DFT results

Crystal & System & Method & Remark & Electric quadrupole interaction constant C_Q(⁶⁷Zn) [MHz] & Quadrupolar asymmetry parameter η_Q \\
\hline
melt-quenched amorphous InGaZnO4 (quench rate 3 K/ps) & Zn atom (bonded to 4 O; 2.80 Å from the defect) at an O vacancy (charge +2; the missing O was bonded to 3 In; nearest metals In at 2.2 Å, In at 2.3 Å, In at 2.4 Å, Zn at 2.8 Å and Ga at 3.4 Å) & r2SCAN meta-GGA & such values missed their lab check; a learned potential made the glass; includes a lasting rearrangement of the glass & 18.8 & 0.79 \\